When the (100) surface of SrMg2PtIn (I4mm) (8.7 Å film) is calculated with SOGGA, the N(E) within ~0.2 eV of E$_{F}$ is 0.618 states/eV per atom.
We ran BLYP on the (0001) surface plane of 9R Li (7.4 Å thick film) and found that its N(E) within ~0.2 eV of E$_{F}$ is 0.539 states/eV per atom.
When the (11$\bar{2}$0) surface plane of CoNiPt$_{2}$ (R$\bar{3}$m, rhombohedral) (6.7 Å thick film) is calculated with r2SCAN meta-GGA, the N(E) within ~0.2 eV of E$_{F}$ is 0.798 states/eV per atom, the spin polarization near the Fermi level is -51.79 % and the maximum atom-resolved spin moment is 2.206 μ_B.
We ran GAM on the (100) surface of LaSc2Al2 (P4/mbm) (12.8 Å film) and found that its N(E) within ~0.2 eV of E$_{F}$ is 1.226 states/eV per atom.
We ran r2SCAN meta-GGA on the (10$\bar{1}$0) surface plane of Pd$_{2}$SbY (P6$_{3}$/mmc, hexagonal) (11.7 Å thick film) and found that its N(E) within ~0.2 eV of E$_{F}$ is 0.612 states/eV per atom.
We ran HSE06 hybrid DFT on a slab model of the (11$\bar{2}$0) surface of Ag$_{2}$AlBa (thickness ≈ 11 Å, indices referred to the ordered cell, Li substituted for the outermost Ag) and found that its N(E) within ~0.2 eV of E$_{F}$ is 0.634 states/eV per atom.
We ran HSE06 hybrid DFT on a slab model of the (110) surface of CuMgPd$_{2}$ (thickness: approx. 11 Å) and found that its N(E) within ~0.2 eV of E$_{F}$ is 0.186 states/eV per atom.
When a slab model of the (001) surface of Ba$_{2}$CoN$_{2}$ (thickness ≈ 13 Å, indices referred to the ordered cell, O substituted for the outermost N) is calculated with DFT-LDA, the N(E) within ~0.2 eV of E$_{F}$ is 0.236 states/eV per atom, the spin polarization near the Fermi level is -46.80 % and the maximum atom-resolved spin moment is 1.469 μ_B.
We ran optB86b-vdW on the (001) surface plane of AuCu$_{2}$ (I4$_{1}$/amd, tetragonal) (23.0 Å thick film) and found that its N(E) within ~0.2 eV of E$_{F}$ is 0.301 states/eV per atom.
When the (11$\bar{2}$0) surface plane of CGeV$_{2}$ (R3m, rhombohedral) (4.4 Å thick film) is calculated with HSE12s, the N(E) within ~0.2 eV of E$_{F}$ is 0.290 states/eV per atom.
When a slab model of the (10$\bar{1}$0) surface of As$_{2}$SSc$_{3}$ (~10 Å thick ({211} of the parent cubic lattice), outermost Sc replaced by Bi) is calculated with EV93, the N(E) within ~0.2 eV of E$_{F}$ is 0.270 states/eV per atom.
We ran WC on the (001) surface of LaAgCu (C2/m) (11.5 Å film) and found that its N(E) within ~0.2 eV of E$_{F}$ is 0.708 states/eV per atom.
We ran HSE06 hybrid DFT on the (110) surface plane of NbRu$_{4}$Y$_{3}$ (P4/mmm, tetragonal) (9.3 Å thick film) and found that its N(E) within ~0.2 eV of E$_{F}$ is 0.517 states/eV per atom.
We ran GGA-PBEsol on the (001) surface plane of CSb$_{2}$Ti$_{4}$ (I4/mmm, tetragonal) (7.0 Å thick film) and found that its N(E) within ~0.2 eV of E$_{F}$ is 1.057 states/eV per atom.
When the (100) surface plane of Ca$_{2}$SrZn$_{2}$ (I4/mmm, tetragonal) (7.4 Å thick film) is calculated with r²SCAN+SOC, the N(E) within ~0.2 eV of E$_{F}$ is 0.749 states/eV per atom.
When the (100) surface plane of Pd$_{3}$Zr (I4/mmm, tetragonal) (4.0 Å thick film) is calculated with r2SCAN meta-GGA, the N(E) within ~0.2 eV of E$_{F}$ is 0.726 states/eV per atom.